{"compound": "TiWCN", "space_group": "P3m1", "system": "-3% uniaxial strain along [0001], other dimensions held", "method": "DFT-LDA", "density of states N(E) averaged over approximately EF ± 0.2 eV [states/eV per atom]": 0.501, "average band velocity magnitude at EF [10⁵ m/s]": 2.515, "max. atomic spin moment ms [μ_B]": 0.000, "energy relative to the unstrained structure [meV per atom]": 25.21, "uniaxial tensile stress (negative in compression) [GPa]": -28.71}
{"compound": "CrFeHgZn", "space_group": "P4mm", "system": "at 4 GPa", "method": "RPBE", "remark": "not the ground state; doubtful: it relaxed to a cell whose proportions differ from the given one's by over 8%", "density of states N(E) averaged over approximately EF ± 0.2 eV [states/eV per atom]": 0.626, "average band velocity magnitude at EF [10⁵ m/s]": 2.996, "spin polarisation of the electronic states near the Fermi level [%]": -37.98, "max. atomic spin moment ms [μ_B]": 3.398}